r2SCAN run on amorphous InGaZnO4 of low density (5.24 g/cm³), Ga atom (bonded to 4 O; 3.53 Å from the defect) at an O vacancy (charge +2; the missing O was bonded to 1 Ga and 2 Zn; nearest metals Zn at 1.9 Å, Zn at 2.0 Å, Ga at 2.2 Å, Zn at 3.3 Å and Ga at 3.5 Å) (remark: such values missed their lab check; a learned potential made the glass; the sign means little, as η is near 1) finished: ⁷¹Ga quadrupole coupling constant (C_Q) = -20.5 MHz, electric field gradient asymmetry parameter = 0.91
HSE06-D3(BJ)//r²SCAN+rVV10 run on hydrogen-passivated Si(100)-2×1 surface with one hydrogen atom on each dimer atom, etch step (*Si)2(*SiH)SiF + HF(g) + H2O(g) → (*Si)2SiF2 + *SiH2 + H2O(g) (HF breaking the Si-Si dimer bond, with H2O as the proton's relay; doped with P; P in place of a subsurface Si, two bonds from the site), 1.18 nm² cell (remark: a state is metallic, and so sensitive to the k-mesh; for very heavy doping, and the dopant's effect is uncertain by about 0.1 eV; its electronic state is in doubt; its k-points omit Γ, so the gap may be too wide) finished: calculated thin-slab band gap including surface states after the reaction step and removal of any gaseous product = 0.04 eV
a collision-limit estimate on ωB97M(2)//PBE0-D3(BJ) run on the gas-phase reaction AlCl2(NHEt) → AlCl2 + NHEt (remark: not checked against measurements) finished: log10(k∞,max/s⁻¹) at 200 °C = -27.3, log10(k∞,max/s⁻¹) at 300 °C = -19.2, log10(k∞,max/s⁻¹) at 400 °C = -13.5
HSE06 ΔSCF on r²SCAN+rVV10 geometries run on (-111)-oriented monoclinic HfO2 after surface hydroxylation (2.3 × 10¹⁴ terminal and 2.3 × 10¹⁴ bridging OH groups/cm²), Cl atom (in C3H7Cl2Si; bonded to Si, and to Hf of the surface) of reacted Si(nPr)Cl3 (split into C3H7Cl2Si (on Hf and O) and Cl (on Hf)), coverage 0.76 per nm² (remark: its lab check passed, but had no case like this; other products may be lower) finished: Cl 2p3/2 BE (vs. E_vac of the adsorbate-free surface, one-point calibration to experiment) = 205.03 eV
transition-state theory on HSE06-D3(BJ)//r²SCAN+rVV10 run on amorphous SiO2 with an areal fluorine density of 4.1 atoms/nm², etch step (*O)SiF3 + CH3F(g) → *OCH3 + SiF4(g) (CH3F breaking the last Si-O back bond; once the site has reacted with 1 HF), at the Si that starts bonded to F at 1.56, F at 1.57, F at 1.57 and O at 1.61 Å, whose 1.61 Å bond breaks, 1.45 nm² cell (remark: r2SCAN+rVV10 missed its lab check on barriers; one patch of a glass that a learned potential made; one site of one small amorphous model; the surface is metastable, as it has a lower form) finished: decadic logarithm of the barrier-crossing frequency per vacant site in s⁻¹ from the gas at 1 Torr and 25 °C = -38.4, decadic logarithm of the barrier-crossing frequency per vacant site in s⁻¹ from the gas at 1 Torr and 250 °C = -21.3, decadic logarithm of the barrier-crossing frequency per vacant site in s⁻¹ from the gas at 1 Torr and 600 °C = -11.9, log10 of the forward rate constant (s⁻¹) at 25 °C, starting from the adsorbed reactant = -30.1
harmonic transition-state theory on rev-vdW-DF2 run on Ru(CH2C(CH)CH2)* → Ru* + CH2C(CH)CH2* on Ru(10-11) (remark: this method missed its lab check on barriers; the saddle is mainly another motion than the bond's breaking) finished: lg(k_fwd/s⁻¹) at 200 °C = 4.4, lg(k_fwd/s⁻¹) at 300 °C = 6.0, lg(k_fwd/s⁻¹) at 400 °C = 7.1, log10 of the backward rate constant in site⁻¹ s⁻¹ at 300 °C and unit coverages = 6.1
PBE0-D3(BJ)//ωB97X-D3(BJ) run on the gas-phase dissociative electron attachment e⁻ + MoSF → MoS + F⁻ (remark: not checked against measurements) finished: thermochemical reaction threshold ΔE(0 K) = 2.26 eV
PBEsol + Kubo-Greenwood run on ditantalum nitride (space group P-3m1, #164), H randomly substituted for N, 6.1 per 100 lattice sites, or 18% of the N sites, atoms at rest, averaged over directions (remark: not checked against measurements) finished: ρ0 = 78.4 μΩ·cm, specific residual resistivity of the defects ρ0/c = 13 μΩ cm per % of sites
transition-state theory on HSE06-D3(BJ)//r²SCAN+rVV10 run on fluorinated α-Al2O3(0001), with 15.3 bridging F per nm², etch step *AlF3 + HCl(g) → *AlF3-Cl + H (on 1 O) (HCl splitting its H-Cl bond), 1.37 nm² cell (remark: not checked against measurements; a lower path may exist; a surface atom is also pulled from its site) finished: common logarithm of the reaction frequency per free site in s⁻¹ at 25 °C, gas supplied at 1 Torr = -72.0, common logarithm of the reaction frequency per free site in s⁻¹ at 250 °C, gas supplied at 1 Torr = -39.9, common logarithm of the reaction frequency per free site in s⁻¹ at 600 °C, gas supplied at 1 Torr = -22.7, base-10 logarithm of the forward rate constant in s⁻¹ at 25 °C, with the adsorbed state as the initial state = -66.1, base-10 logarithm of the forward rate constant in s⁻¹ at 250 °C, with the adsorbed state as the initial state = -33.0
PBEsol on r²SCAN geometries run on generalized stacking fault at half of the 1/6[11-2] displacement on (111) in a random fcc Ag0.833Al0.167 alloy, without segregation (remark: not checked against measurements) finished: γ-surface energy = 99.3 mJ/m²
rev-vdW-DF2//r²SCAN+rVV10 run on clean Si(001)-2×1, with one Sn atom just under the site, reaction SiH3CH3(g) → SiH2CH3* + H* (dissociative adsorption) at the two atoms of one dimer (bare Si and bare Si), 2.36 nm² cell (remark: not checked against measurements) finished: E_ads of the unreacted molecule (negative = bound) = -0.55 eV, reaction energy relative to the separated reactants = -2.09 eV
TASK run on V_O near the Al2O3/4H-SiC(0001) interface, 0.5 Å into the amorphous Al2O3 from interface 2, the C face, (000-1), of 4H-SiC against Al2O3, at a site bonded to 1 Al + 1 C (remark: one site in one model; a metastable level in HSE06; includes a wider rearrangement of the stack; the carrier is trapped on other atoms nearby; not converged with the cell's size; the same calculation in HSE06 missed its lab check) finished: position of the 0/-1 charge transition level relative to the valence-band maximum of 4H-SiC = 0.95 eV, position of the -1/-2 charge transition level relative to the valence-band maximum of 4H-SiC = 0.66 eV